First-principles data

We ran transition-state theory on r2SCAN+rVV10 on the reaction O-H* + CoCp(CO)2 → O-Co(CO)2* + CpH (CoCp(CO)2 = dicarbonyl(cyclopentadienyl)cobalt) on methylated a-SiO$_2$ slab modeling SiOCH, bearing 2.8 Si-CH$_3$ groups and 1.4 OH groups per nm² (1.45 nm² surface unit cell, gas-phase pressure of 10 Pa) (remark: this method missed its lab check on sticking probabilities; a structure isn't fully relaxed; one patch of a glass that a learned potential made; the slab may have a lower form) and found that its log10(net TOF / s⁻¹) at 150 °C, without competing reactions is -15.2, its log10(net TOF / s⁻¹) at 250 °C, without competing reactions is -11.7, its log10(net TOF / s⁻¹) at 350 °C, without competing reactions is -9.7 and its log10(net TOF / s⁻¹) at 450 °C, without competing reactions is -8.4.